Simulation summary

[r²SCAN+U] Ni5O8 (No. 166): largest atomic moment = 1.67 μB, magnetisation = 0.00 T, lead of parallel spins over the best other order = -106 meV per magnetic atom
[r2SCAN] MgMnO3 (R-3): bulk modulus = 184 GPa
[r²SCAN+rVV10] MgGa2SiAs4 (No. 121): net magnetic moment = 0.00 μB per atom
[r2SCAN] YMoFe11 (0 1 1) surface (No. 44): surface energy = 2.11 J/m²